Simulation summary

| Compound | Space group | Method | Result |
|---|---|---|---|
| intermetallic TiPt6In | P4/mmm | DFT-r2SCAN | average QTAIM atomic volume of Ti 8.7 Å3; average QTAIM atomic volume of Pt 17.2 Å3; average QTAIM atomic volume of In 13.0 Å3 |
| K2AgTaTe4 (potassium silver tantalum telluride) | Fddd | r²SCAN+rVV10 | average QTAIM atomic volume of K 24.0 Å3; average QTAIM atomic volume of Ag 24.2 Å3; average QTAIM atomic volume of Ta 18.4 Å3; average QTAIM atomic volume of Te 48.9 Å3 |
| Li11TiP5 (lithium titanium phosphide) | Cm | DFT-r2SCAN | average QTAIM atomic volume of Li 3.7 Å3; average QTAIM atomic volume of Ti 11.5 Å3; average QTAIM atomic volume of P 41.8 Å3 |
| intermetallic TiCr2Co9 | R3m | DFT-r2SCAN | average QTAIM atomic volume of Ti 8.8 Å3; average QTAIM atomic volume of Cr 9.9 Å3; average QTAIM atomic volume of Co 11.7 Å3 |
| Rb7NaSi8 | Pa-3 | DFT-r2SCAN | average QTAIM atomic volume of Rb 32.6 Å3; average QTAIM atomic volume of Na 10.3 Å3; average QTAIM atomic volume of Si 39.6 Å3 |
| Gd2W2O7 | I41/a | r²SCAN+U | average QTAIM atomic volume of Gd 14.2 Å3; average QTAIM atomic volume of W 11.6 Å3; average QTAIM atomic volume of O 12.7 Å3 |
| C2H2N4O12 | P21/c | r²SCAN+rVV10 | average QTAIM atomic volume of C 5.1 Å3; average QTAIM atomic volume of H 4.5 Å3; average QTAIM atomic volume of N 6.0 Å3; average QTAIM atomic volume of O 14.3 Å3 |
| Y4SiAsS2 | P2/m | DFT-r2SCAN | average QTAIM atomic volume of Y 15.6 Å3; average QTAIM atomic volume of Si 32.9 Å3; average QTAIM atomic volume of As 32.4 Å3; average QTAIM atomic volume of S 29.0 Å3 |
| EuNpN3 (europium neptunium nitride) | Imma | DFT-r2SCAN | average QTAIM atomic volume of Eu 16.8 Å3; average QTAIM atomic volume of Np 14.2 Å3; average QTAIM atomic volume of N 13.4 Å3 |
| CdV2O(PO4)2 | Pnma | r²SCAN+U | average QTAIM atomic volume of Cd 15.0 Å3; average QTAIM atomic volume of V 8.2 Å3; average QTAIM atomic volume of P 2.8 Å3; average QTAIM atomic volume of O 14.2 Å3 |
| Sc2Ir5InB2 (scandium iridium indium boride) | P4/mbm | DFT-r2SCAN | average QTAIM atomic volume of Sc 9.7 Å3; average QTAIM atomic volume of Ir 18.8 Å3; average QTAIM atomic volume of In 13.8 Å3; average QTAIM atomic volume of B 6.6 Å3 |
| intermetallic YZnSn2 | P4/mmm | DFT-r2SCAN | average QTAIM atomic volume of Y 16.4 Å3; average QTAIM atomic volume of Zn 19.9 Å3; average QTAIM atomic volume of Sn 28.2 Å3 |
| Cu8Ge3 (copper germanide) | C2/m | DFT-r2SCAN | average QTAIM atomic volume of Cu 11.6 Å3; average QTAIM atomic volume of Ge 15.1 Å3 |
| TiF4 (titanium tetrafluoride) | C2/c | r²SCAN+rVV10 | average QTAIM atomic volume of Ti 6.8 Å3; average QTAIM atomic volume of F 14.4 Å3 |
| intermetallic Ba2NiSn3 | Fmmm | DFT-r2SCAN | average QTAIM atomic volume of Ba 30.2 Å3; average QTAIM atomic volume of Ni 23.7 Å3; average QTAIM atomic volume of Sn 36.9 Å3 |
| Mg7(HAsO4)4(AsO4)2 | P-1 | DFT-r2SCAN | average QTAIM atomic volume of Mg 4.9 Å3; average QTAIM atomic volume of H 1.2 Å3; average QTAIM atomic volume of As 7.4 Å3; average QTAIM atomic volume of O 15.4 Å3 |